DFT results

AuCuZr2 (space group #99) / r2SCAN meta-GGA / magnitude of e²qQ/h at the Au site: 176 MHz / highest Au NQR frequency: 88.0 MHz
Ga4AuPd3Sr2 (space group #115) / r2SCAN meta-GGA / magnitude of e²qQ/h at the Au site: 239 MHz / highest Au NQR frequency: 119 MHz
AuAg3Sr (space group #63) / r2SCAN meta-GGA / magnitude of e²qQ/h at the Au site: 352 MHz / highest Au NQR frequency: 176 MHz
SnHgCu2TeS3 (space group #8) / r2SCAN meta-GGA / magnitude of e²qQ/h at the Hg site: 31.5 MHz / highest Hg NQR frequency: 16.3 MHz
Ir2NiF8 (space group #12) / r2SCAN+U / magnitude of e²qQ/h at the Ir site: 506 MHz / highest Ir NQR frequency: 276 MHz
TaAuCs2S4 (space group #70) / r2SCAN+rVV10 / magnitude of e²qQ/h at the Au site: 183 MHz / highest Au NQR frequency: 91.8 MHz / tantalum electric field gradient (EFG) asymmetry parameter: 0.08
Pt9NiHf2 (space group #123) / r2SCAN meta-GGA / magnitude of e²qQ/h at the Ni site: 5.88 MHz / highest Ni NQR frequency: 3.19 MHz
Sr2Rh3IrSn4 (space group P-4m2) / r2SCAN meta-GGA / magnitude of e²qQ/h at the Ir site: 142 MHz / highest Ir NQR frequency: 70.8 MHz
Al4Mg4La5 (space group #87) / r2SCAN meta-GGA / magnitude of e²qQ/h at the Al site: 4.50 MHz / highest Al NQR frequency: 1.27 MHz
CuHgPO4 (space group C2/m) / r2SCAN meta-GGA / magnitude of e²qQ/h at the Hg site: 388 MHz / highest Hg NQR frequency: 200 MHz
LaBaSi2 (space group #38) / r2SCAN meta-GGA / magnitude of e²qQ/h at the La site: 37.7 MHz / highest La NQR frequency: 7.52 MHz
AuIr2B2 (space group #139) / r2SCAN meta-GGA / magnitude of e²qQ/h at the Au site: 146 MHz / highest Au NQR frequency: 73.2 MHz
Al3IrHf3Si2 (space group #189) / r2SCAN meta-GGA / magnitude of e²qQ/h at the Ir site: 54.4 MHz / highest Ir NQR frequency: 27.2 MHz
AuRb2IBr6 (space group #14) / r2SCAN+rVV10 / magnitude of e²qQ/h at the Au site: 68.0 MHz / highest Au NQR frequency: 34.0 MHz
Pt5MnGe (space group #123) / r2SCAN meta-GGA / magnitude of e²qQ/h at the Ge site: 3.10 MHz / highest Ge NQR frequency: 0.516 MHz
Al2InAu3Pd3 (space group #189) / r2SCAN meta-GGA / magnitude of e²qQ/h at the Au site: 16.8 MHz / highest Au NQR frequency: 9.37 MHz